DFT results

aqueous-phase [Au(OH)$_{2}$]−, singlet state, linear geometry by B3LYP-D4/C-PCM with no outer waters → length of the Au–O(H) bond 2.027 angstrom